{"compound": "gas-phase dissociative electron attachment e⁻ + Ga(allyl)Me2 → Ga(allyl)Me + CH3⁻", "method": "PBE0-D3(BJ)//ωB97X-D3(BJ)", "remark": "not checked against measurements", "0 K thermochemical limit for the reaction [eV]": 3.14}
{"compound": "elementary step MoO(OH)Cl₂* + * → MoO₂Cl₂* + H* on Mo₅Si₃(110) with Si termination", "method": "rev-vdW-DF2", "remark": "this method missed its lab check; a bond is so stretched that an adsorbate may be little more than its pieces; a lower path, on which other bonds change too, may exist; the barrier may be far too high, as the path may not begin at the reactant's lowest pose", "activation barrier relative to the adsorbed reactant [eV]": 1.51}
{"compound": "antipolar orthorhombic (Pbca) Hf0.5Zr0.5O2 with Gd on 12.5% of the cation sites, Ti on 6.25% of the cation sites and compensating vacancies on 3.12% of the O sites", "system": "stress-free, one quasi-random Hf13Zr13Gd4Ti2O62 cell", "method": "DFT-LDA", "remark": "not checked against measurements", "shortest pseudocubic lattice parameter [Å]": 5.014, "intermediate pseudocubic lattice parameter [Å]": 5.069, "longest pseudocubic lattice constant [Å]": 5.200}
{"compound": "gas-phase reaction Ba(acac)2 → Ba(acac) + acac", "system": "acac: acetylacetonato", "method": "PBE0-D3(BJ)", "remark": "not checked against measurements", "enthalpy of bond dissociation at 298 K [kJ/mol]": 462.6, "entropy change of the reaction at 298 K and 1 bar [J/(mol K)]": 190}
{"compound": "β-Si3N4(0001) with 6.0 NH2 and 6.0 NH per nm²", "system": "band of the Mo-N stretch of NH2 bonded to Mo (one mode per cell) at the reacting site after the step N-MoF5* + NH3 → N-MoF4(NH2)* + HF (earlier: MoF6 binds at N-H and loses F as HF; one surface proton had also moved), 1.5 nm² cell", "method": "GGA-PBEsol", "remark": "such values missed their lab check in r2SCAN+rVV10; the product may have lower forms; less sure, as it couples to atoms that were held", "harmonic frequency [1/cm]": 681}
{"compound": "beta-gallia", "system": "As substituting for O, on the O site with 3 Ga neighbours at a mean 1.91 Å, net spin 1 μB at charge 0 and 0 μB at charge -1", "method": "HISS", "remark": "one charge is never the lowest (negative U); such barriers missed their lab check, and real ones can be far lower", "height of the crossing point above the initial-state minimum in the configuration coordinate diagram, electron capture at q = 0 [eV]": 0.08, "Eb (Marcus), electron capture, q = 0 [eV]": 0.08}
{"compound": "BF(OH) → BF + OH (gas phase)", "method": "r2SCAN-D4//ωB97X-D3(BJ)", "remark": "not checked against measurements", "0 K bond dissociation energy [eV]": 4.35}
{"compound": "4H-carborundum", "system": "defect pair of a H interstitial defect and Al substituting for Si, 4H polytype, charge -1, spin 1/2, on the quasi-cubic site of Si, about Cs symmetry, nucleus: C with 4 Si at 1.88 to 1.91 Å, 2.3 Å from the atom with the most spin", "method": "DD-PBE0 on HSE06 geometries", "remark": "this charge is never the stable one", "isotropic ¹³C hyperfine coupling constant [MHz]": 16.9, "dipolar part of the ¹³C hyperfine interaction, (A∥ − A_iso)/2 [MHz]": 3.74, "N↑ − N↓ in the atom's Voronoi cell [electrons]": 0.034}
{"compound": "B solute atom at the [001] symmetric tilt Σ5 (210) grain boundary in face-centred cubic Cu", "system": "one solute atom per 0.86 nm²", "method": "r2SCAN meta-GGA", "remark": "not checked against measurements", "solute segregation energy at the fracture surface, lowest-energy site of both surfaces, relative to an interstitial site in bulk Cu (negative means attraction to the surface) [eV]": -1.10}
{"compound": "one C atom on free-standing monolayer h-BN with a divacancy", "method": "RPBE-D3(0) on r2SCAN+rVV10 geometries", "remark": "r2SCAN+rVV10 missed the one such barrier measured; only between two bound sites, not for getting free; the top is a crossing of two spin states, not a saddle; partly strain, at r2SCAN+rVV10's lattice constant", "penetration barrier through the sheet from the landing site [eV]": 0.90}
{"compound": "F adsorbed on clean Mo(110), coverage 4.8 nm⁻²", "system": "reaction 1/2 F2(g) → F(surface), 0.84 nm² cell", "method": "rev-vdW-DF2//r2SCAN+rVV10", "remark": "r2SCAN+rVV10 missed its lab check", "mean reaction energy between zero coverage and this coverage [eV]": -4.07, "mean differential reaction energy over the coverage step from 3.6 per nm² to this coverage [eV]": -4.03}
{"compound": "HfO2", "space_group": "Pca21", "system": "interstitial H next to interstitial H, charge +1, spin 1/2, about C1 symmetry, nucleus: Hf with 7 O at 2.05 to 2.22 Å, 4.63 Å from the atom with the most spin", "method": "r2SCAN on HSE06 geometries", "remark": "this charge is never the stable one; the electron may be partly the host's own", "N↑ − N↓ in the atom's Voronoi cell [electrons]": 0.014}
{"compound": "gas-phase bond fission of YCl₃(C₂H₄) yielding YCl₂(C₂H₄) + Cl", "method": "PBE0-D3(BJ)//ωB97X-D3(BJ)", "remark": "not checked against measurements", "0 K bond dissociation energy [eV]": 4.63}
{"compound": "substitutional Ti at the Hf site in an amorphous HfO₂ stack between Ti₃AlC(001) electrodes", "system": "2.2 Å from the electrode's outer plane at interface 1, at a site bonded to 1 Al + 5 O, 7.2×10¹³ per cm²", "method": "r2SCAN meta-GGA", "remark": "one site in one model; includes a wider rearrangement of the stack; the oxide holds a little charge at the Fermi level; only its sign was checked against measurements", "electron barrier shift (positive for an increase in effective work function) [eV]": 0.17}
{"compound": "cerium-doped R3m InGaZnO₄ with a dopant concentration of 3.1×10²¹ cm⁻³ (25% of the gallium sites)", "system": "crystal with Ga and Zn in separate layers, periodic array of neutral dopants, at the undoped r2SCAN lattice, no spin-orbit coupling", "method": "LAK on r2SCAN geometries", "remark": "not checked against measurements", "computed band gap of the pristine host [eV]": 1.981}
{"compound": "reaction Ti(N(CH3)2)2(C2H5)Cl* → Ti(N(CH3)2)2Cl* + C2H5* on Al-terminated Al3Ti(110)", "method": "r2SCAN+rVV10//rev-vdW-DF2", "remark": "the same calculation in rev-vdW-DF2 missed its lab check; may include the slab's own magnetism", "activation barrier relative to the adsorbed reactant [eV]": 0.66}
{"compound": "bare α-Al2O3(0001)", "system": "surface Al atom (bonded to 3 O, and to C of the adsorbate; 0.3 Å above the adsorbate-free surface's top heavy atom) beside reacted CF2 (split into CF (on Al and O) and F (on Al)), coverage 0.73 per nm²", "method": "r2SCAN ΔSCF on r2SCAN+rVV10 geometries", "remark": "its lab check passed, but had no case like this; its calibration, in a metal, may not carry over; other products may be lower", "Al 2p3/2 BE (vs. E_vac of the adsorbate-free surface, one-point calibration to experiment) [eV]": 78.93}
{"compound": "tetragonal (P42/nmc) ZrO2 with Al on 6.25% of the cation sites and compensating vacancies on 1.56% of the O sites", "system": "clamped to the polar phase's (001) plane at 0% biaxial strain, in its own lowest orientation, one quasi-random Zr30Al2O63 cell", "method": "DFT-LDA", "remark": "not checked against measurements", "tr(ε∞)/3": 5.39}
{"compound": "gas-phase dissociation GeF4(NH3)⁺ (in loosely held pieces) → GeF3(NH3)⁺ + F", "method": "ωB97M-V//ωB97X-D3(BJ)", "remark": "not checked against measurements", "fragmentation energy at 0 K [eV]": 1.84}
{"compound": "aqueous [PO(OH)3]", "system": "tetrahedral, singlet", "method": "B3LYP-D4/C-PCM with no outer waters", "oxygen–hydrogen bond length for the most positive hydrogen [Å]": 0.974, "zero-point vibrational energy [kJ/mol]": 125.6, "ligancy of P": 4}
{"compound": "densified amorphous SiO2", "system": "one triplet O2 molecule, at one cell's lowest site, centred 2.57 Å from the nearest atom of the undisturbed glass, closest contact O to O 2.79 Å, at rest", "method": "r2SCAN+rVV10", "remark": "the glass is a bond-switching model; the search can miss sites where the gas takes an electron or reacts", "molecular Bader charge [e]": -0.02, "on-molecule spin as a fraction of the free-molecule spin (S/S_free)": 0.99, "intramolecular bond length [Å]": 1.223, "Δr_max of the host atoms [Å]": 0.18, "deformation energy of the glass [eV]": 0.05}
{"compound": "boron–magnesium neutral-atom pair in isolation", "system": "lowest electronic state found, classical scattering by the repulsive part of the potential, by centre-of-mass energy", "method": "scalar-relativistic MP2", "remark": "not checked against measurements", "diffusion cross-section Q⁽¹⁾ at E = 100 eV [Å²]": 1.59, "diffusion cross-section Q⁽¹⁾ at E = 300 eV [Å²]": 0.769, "diffusion cross-section Q⁽¹⁾ at E = 1000 eV [Å²]": 0.298, "diffusion cross-section Q⁽¹⁾ at E = 3000 eV [Å²]": 0.0964}
{"compound": "F⁻ formation from gaseous SnF₄(AsH₃) by electron-induced ion-pair dissociation, leaving SnF₃(AsH₃)⁺", "method": "ωB97M-V//ωB97X-D3(BJ)", "remark": "not checked against measurements", "0 K thermochemical limit for the reaction [eV]": 9.03}
{"compound": "gas-phase dissociative ionization e⁻ + triaz → (CH3)2CHNNNC(CH3)2⁺ + H + 2 e⁻", "system": "parent molecule: the neutral radical of the 1,3-diisopropyltriazenido ligand", "method": "PBE0-D3(BJ)//ωB97X-D3(BJ)", "remark": "not checked against measurements", "0 K thermochemical limit for the reaction [eV]": 9.21}